Calculated properties

We ran r2SCAN+D4 on a (112̄0)-oriented surface of rhombohedral InGa₃P₃As (R3m, #160) (4.0 Å thick film) and found that its electron affinity is 3.6 eV.

We ran PBEsol on the neutral antimony vacancy (V_Sb) (site 1 of 2) in monoclinic In₅As₂Sb₃ (C2/m, #12) (supercell size: 30 atoms) and found that its average nearest-neighbor outward relaxation at the defect site is 0.096 Å and its maximum host-atom displacement is 0.108 Å.

When a substitutional strontium impurity at the lanthanum site (Sr_La) in orthorhombic LaYbS₃ (Cmcm, #63) (substitution level 1/6) is calculated with PBEsol, the ΔE_sub is 2.0 eV.

When a (112̄0)-oriented surface of trigonal Y₂ScN₃ (P3̄m1, #164) (10.0 Å thick film) is calculated with r2SCAN+SOC, the electron affinity is 2.1 eV.

When the (110) surface of IrRh4 (I4/m) (12.7 Å film) is calculated with PBEsol, the DOS within ~0.2 eV of EF is 1.401 states/eV per atom.

When a substitutional phosphorus impurity at the sulfur site (P_S) (site 3 of 3) in rhombohedral Zn₆S₅Te (R3, #146) (substitution level 1/20) is calculated with HSE12s (remark: doubtful), the M_tot per cell is 1 Bohr magnetons.

When a (112̄0)-oriented surface of rhombohedral Pt₃Cu₄Al (R3m, #160) (6.8 Å thick film) is calculated with r²SCAN, the mean nearest-neighbour distance is 2.479 Å, the slab thickness between the outermost nuclei is 5.952 Å and the shortest interatomic distance is 2.371 Å.

When a (001)-oriented surface of orthorhombic Y₂Au (Pnma, #62) (13.3 Å thick film) is calculated with PBEsol, the surface energy per unit area is 1.2 J m-2.

We ran HSE06 on a substitutional silicon impurity at the arsenic site (Si_As) (site 2 of 6) in monoclinic In₆AlAs₆Sb (Cm, #8) (substitution level 1/18) (remark: doubtful: the cell isn't fully relaxed) and found that its computed energy gap between occupied and unoccupied states is 0.000 eV.

We ran PBEsol on In3AlAs4 (R-3m) and found that its DOS within ~0.4 eV of EF is 0.460 states/eV per atom.

We ran HSE06 on a (112̄0)-oriented surface of trigonal RuNi (P3m1, #156) (6.6 Å thick film) and found that its computed energy gap is 0.0 eV.

We ran r2SCAN+D4 on the neutral aluminum vacancy (V_Al) in tetragonal ZnAl₂Se₄ (P4̄2m, #111) (56-atom cell, μi = μi(pure element)) (remark: doubtful: it includes the strain energy of another functional's geometry) and found that its ΔEf is 4.7 eV.

When a sheet of monoclinic C₃N₂H₄I (C2/m, #12) (number of layers: 1) is calculated with HSE06+D3, the thickness between the outermost atoms is 0.013 Å, the cell length a is 8.203 Å and the unit-cell parameter b is 19.89 Å.

We ran LDA on orthorhombic SiGeO₄ (C222₁, #20) (remark: doubtful: it includes the strain energy of another functional's geometry) and found that its mixing enthalpy with respect to P212121 SiO₂ and P212121 GeO₂ is 13.05 meV/atom.

When a neutral nitrogen antisite on the carbon site (N_C) in trigonal Mn₂FeC₆N₆ (P3̄1m, #162) (30-atom cell, μi = μi(pure element)) is calculated with r²SCAN (remark: doubtful: it includes the strain energy of another functional's geometry), the ΔEf is 1.6 eV.

We ran HSE06 on tetragonal BeZnCuGaSe₄ (I4̄, #82) and found that its E_f is -0.8 eV per atom.

When a (101)-oriented surface of tetragonal ScAgAs₂ (P4/nmm, #129) (10.7 Å thick film) is calculated with HSE06, the computed energy gap is 0.0 eV.

We ran r2SCAN+D4+SOC on a (101̄0)-oriented surface of rhombohedral AuBi₂Sb (R3̄m, #166) (3.7 Å thick film) (remark: doubtful) and found that its DOS within ~0.2 eV of EF is 0.408 states/eV per atom.

When Mn5Si3-type Y₅Si₃ is calculated with AM05, the DOS within ~0.4 eV of EF is 0.686 states/eV per atom.

We ran HSE06 on a sheet of HfTiPt2Se8 (remark: doubtful) and found that its electron affinity is 4.3 eV.

We ran SG4 on monoclinic HfZrMo₄O₁₆ (C2/m, #12) and found that its hole conductivity effective mass (directional harmonic mean) is 2.190 m0.

When a (100)-oriented surface of triclinic Ag₄Al₅ (P1̄, #2) (16.1 Å thick film) is calculated with r2SCAN+SOC, the vacuum work function is 4.1 eV.

When tetragonal YPd₄Sb₂ (P4₂/mnm, #136) is calculated with SevenNet-0 (machine-learned potential), the compression modulus is 120 GPa.

When trigonal Ir₂RhCo₃ (P3m1, #156) is calculated with MACE-MPA-0 (machine-learned potential), the elastic tensor component C44 is 97.86 GPa, the Voigt-Reuss-Hill Poisson ratio ν_VRH is 0.293, the isotropic aggregate VP is 5.566 km/s, the transverse acoustic velocity vT in polycrystalline form is 3.011 km/s and the Debye temperature from elastic constants is 425.6 K.